Computed values

| Formula | Space group | System | Method | Remark | Result |
|---|---|---|---|---|---|
| YAl3N4 | Cm | Ru on Y's site, an ordered alloy, in the growth that favours it most, with chemical potentials relative to the elements of 0 eV for Ru and -2.89 eV for Y | r2SCAN with HSE06 band edges | the host itself is unstable; the chemical potentials are unsure; an unsure finite-size correction; not checked against measurements | formation energy at the VBM for charge state +3 -2.24 eV; formation energy at the VBM for charge state -3 12.47 eV |
| RuSi (ruthenium monosilicide) | Pm$\bar{3}$m, no. 221 | free-standing (111) slab, 1.09 nm thick,, 13-atomic-layer slab, Si termination on both surfaces, 300 K, current ∥ [10$\bar{1}$] | PBEsol on rescaled r2SCAN geometries | not checked against measurements | width-normalized ballistic conductance 7.09 G₀/nm; ballistic conductance normalised to cross-sectional area 0.503 ×10¹⁵ S/m²; ballistic conductance per unit area normalised by its bulk value 1.11; σ/σ$_{bulk}$ in the constant relaxation time approximation with τ = τ$_{bulk}$ 0.813 |
| hydrogenated amorphous carbon (a-C:H) with 36% H (modelled as C96H54) | - | one Kr atom, at one cell's bottleneck, centred 1.64 Å from the nearest atom of the undisturbed glass, closest contact Kr to H 2.14 Å, at the transition state | r2SCAN+rVV10 | the glass is a bond-switching model | Kr Bader charge 0.00 e; maximum displacement magnitude among the glass matrix atoms 0.55 Å; glass strain energy 0.81 eV |
| zinc-blende ZnSe | F-43m | B on Zn's site | DFT-HSE06 | this method missed its lab check | highest stable defect charge state 1 e; lowest stable charge state q 0.00 e |
| polar orthorhombic (Pca21) ZrO2 with Sb on 12.5% of the cation sites and compensating vacancies on 3.12% of the O sites | - | stress-free, one quasi-random Zr28Sb4O62 cell, uniform polarization reversal through the tetragonal structure | DFT-PBEsol | not checked against measurements | energy difference between the reversed and initial states at fixed dopant positions 24.3 meV per formula unit; spontaneous polarization P$_{s}$ (half the switched charge along c) 37.6 μC cm⁻² |
| amorphous InGaZnO_x (In/Ga/Zn molar ratio 2/1/1) | - | O atom (bonded to 1 In and 2 Zn at 1.92 to 2.05 Å), quenched sample no. 5, free of defects | DFT-r2SCAN | such values missed their lab check; a learned potential made the glass; the sign means little, as η is near 1 | electric quadrupole coupling constant C_Q of the O-17 nucleus 4.75 MHz; asymmetry parameter η of the electric field gradient tensor 0.90 |
| dried a-SiO$_{2}$ substrate with strained Si exposed at the surface and free OH at 1.4 groups/nm² | - | reaction PH3 → PH2* + H* (with the H going to the surface's O, opening one of the surface's Si-O bonds), lateral cell area: 1.45 nm² | r2SCAN+rVV10 | one patch of a glass that a learned potential made; the slab has a lower form | QTAIM charge of the reacting O atom at the transition state -1.53 e; QTAIM charge of the reacting Si atom at the transition state 3.20 e; QTAIM charge of the reacting P atom at the transition state 0.98 e; QTAIM charge of the reacting H atom at the transition state 0.06 e |
| Si$_{0.5}$Ge$_{0.5}$(100)(2×1) at 1 ML Cl coverage (one Cl on each dimer atom) | - | B2H6 adsorbed, lateral cell area: 1.22 nm² | ωB97M-V//r2SCAN+rVV10 | not checked against measurements; one random arrangement of the alloy | molecular ΔE$_{ads}$ (negative for binding) -0.21 eV |
| Pca2_1 HfO$_{2}$ (001) slab in vacuum (6 cation layers) | - | polar axis c, with 1 × (3 O replaced by 2 N) on each face per 26 Å² cell, faces named by its polarization as cut | one-shot HSE06 on r2SCAN+rVV10 orbitals and geometries | not checked against measurements | bulk energy difference ΔE, parent phase minus monoclinic (P21/c) phase 71.9 meV per cation |
| initially clean wurtzite ZnO(10$\bar{1}$0) surface after adsorption of 8.9 HCl molecules per nm² | - | removal of one surface atom as H2O(g), lateral cell area of 1.34 nm² | RPBE//r2SCAN+rVV10 | not checked against measurements; a rebuilt layer, which a real surface needn't reach; an upper bound | E$_{rem}$, lowest value among the sites found, any ligands sourced from the surface 0.84 eV |
| InGaZnO$_{4}$ (IGZO) | P2/m, no. 10 | substitutional Cr on the Ga site, Ga and Zn ordered in rows, charge +1, spin 1, about Cs symmetry, nucleus: O with 1 Cr at 1.90 Å and 3 In at 2.23 to 2.27 Å, 1.9 Å from the atom with the most spin | DFT-HSE06 | - | a$_{iso}$(¹⁷O) 2.37 MHz; ¹⁷O anisotropic hfi parameter (A∥ − a)/2 2.22 MHz; oxygen-17 quadrupole coupling constant (QCC) -2.03 MHz; η$_{Q}$ 0.08; local spin population from Voronoi analysis 0.022 electrons; s-projected spin magnetization within the atom's PAW sphere -0.001 electrons |
| gas-phase reaction TaH(NMe2)4 → Ta(NMe2)3 + HNMe2 | - | - | transition-state theory on CCSD(T)//PBE0-D3(BJ) | not checked against measurements; the saddle lies below the separated products | log10 k∞ (s⁻¹) at 200 °C -9.1; log10 k∞ (s⁻¹) at 300 °C -5.2; log10 k∞ (s⁻¹) at 400 °C -2.5 |